Computed values

When an extra Cr atom in hydrogenated amorphous silicon carbonitride (SiCN:H) with 39% H (Fermi level at mid-gap) is calculated with DD-PBE0 on r2SCAN geometries (remark: not checked against measurements; the glass is a bond-switching model; no lower charge was tried), the energetically favoured charge state is 0.00 e.
When wurtzite-type GaN with lithium substituted on 16.7% and tantalum on 16.7% of the cation sites (stress-free, Ga32Li8Ta8N48 SQS supercell, one configuration) is calculated with r2SCAN+rVV10, the mean atomic charge of Ga from Bader analysis is 1.65 e, the mean atomic charge of Li from Bader analysis is 0.88 e, the mean atomic charge of Ta from Bader analysis is 2.50 e and the mean atomic charge of N from Bader analysis is -1.66 e.
We ran ωB97X-D3(BJ) on BBr3 + SiH2Cl2 → BBr2SiHCl2 + HBr (silylation, gas phase) and found that its ΔS‡(298 K, 1 bar) relative to separated reactants on the singlet surface is -163.0 J/(mol K) and its ΔE_ZPE (singlet TS minus separated reactants) is -5.1 kJ mol⁻¹.
When (Zn, Hf) co-doped layered hexagonal GaN with 16.7% Zn and 16.7% Hf on the cation sites, layers held flat (in-plane lattice fixed to that of wurtzite (0001) at 0% biaxial strain, one Ga32Zn8Hf8N48 special quasirandom structure) is calculated with HSE06 on r2SCAN+rVV10 geometries (remark: not checked against measurements), the ΔE_v (E_v minus that of the wurtzite film, anion-referenced) is 0.17 eV and the lowest unoccupied level with respect to that of the wurtzite film, using the anions for alignment is 0.18 eV.
We ran r2SCAN-D4/SMD//B3LYP-D4 with no outer waters and a literature proton hydration energy on the aqueous equilibrium [Mg(C6H6O7)(H2O)3] ⇌ [Mg(C6H5O7)(H2O)3]⁻ + H⁺ (ligand, in any protonation state: citrate) (remark: the same calculation in ωB97M-V/SMD missed its lab check; the method's mean absolute error on like measurements is 4.0 log units) and found that its acid ionization constant (pK_a) at 25 °C is 5.1.
We ran rev-vdW-DF2 on subsurface interstitial O under the Ru(10-11) surface (the most weakly bound atom of an adsorbed layer of 10.6 O atoms/nm² (7 per cell), with the others left on the surface, most stable site 2.15 to 4.3 Å deep) and found that its O height above the topmost atoms of the clean surface is -2.63 angstrom, its O–Ru nearest-neighbour distance is 1.90 angstrom, its distance from O to its nearest O neighbor in the adlayer is 4.38 angstrom and its Bader charge of the oxygen atom is -0.91 e.
When gaseous In(vinyl) (name: vinylindium) is calculated with binary-encounter-Bethe (BEB) theory on G0W0 levels//ωB97X-D3(BJ) (remark: not checked against measurements), the incident electron energy at maximum ionization cross section is 68 eV.
When an Sn atom occupying an Zr site in amorphous Ru50Zr50 (site-averaged) is calculated with DFT (r2SCAN) (remark: not checked against measurements; a learned potential made the glass; only 1 site gave a value; sites were chosen for an easy hop of the host's atom), the solute–vacancy binding energy for an adjacent Zr vacancy (positive = attraction) is 0.20 eV and the barrier to jump into a neighbouring Zr vacancy is 0.31 eV.
We ran DFT (r2SCAN) on an O atom (bonded to 3 Ga; 2.38 Å from the defect) at interstitial H (charge -1; as H on metal; nearest metals Ga at 1.5 Å, Ga at 2.2 Å, Ga at 2.7 Å, Ga at 2.8 Å and Ga at 2.9 Å) in amorphous-phase Ga2O3 (remark: not checked against measurements; a learned potential made the glass; usually not the lowest form at this charge; without the cell's charged background, about 0.2 eV higher per unit of positive charge; with the core hole its sign may differ) and found that its initial-state O 1s core-level shift (CLS) from the mean O binding energy in the defect-free film is 0.04 eV and its initial-state chemical shift of the O 1s XPS binding energy from the same atom's defect-free value is -0.11 eV.
We ran PBEsol on HSE06 geometries on Cu on a lattice site (Cu_Ge) in diamond-cubic Ge (Fd-3m) (at the measured lattice, charge 0, spin 1/2, about Cs symmetry, nucleus: Ge with 4 Ge at 2.44 to 2.45 Å, 3.96 Å from the atom with the most spin, mean of 2 alike) (remark: probably depends on the cell's size; sensitive to the k-mesh; the isotropic part lacks core polarization) and found that its isotropic hyperfine coupling A_iso of the ⁷³Ge nucleus is -2.90 MHz and its b(⁷³Ge) (hyperfine tensor with A∥ = a + 2b) is -0.87 MHz.
We ran RPBE on r2SCAN geometries on palladium impurity atoms dissolved in Hf (P63/mmc) (remark: the same calculation in r2SCAN missed its lab check on differences between solutes) and found that its equilibrium E_a for diffusion via vacancies, from the ground-state site is 2.81 eV.
When gaseous InMe2(SiMe3) (name: dimethyl(trimethylsilyl)indium) is calculated with G0W0@ωB97X-D3(BJ)//ωB97X-D3(BJ), the negative of the energy of occupied level 1 relative to vacuum, counted from the highest, degenerate levels grouped is 8.3 eV.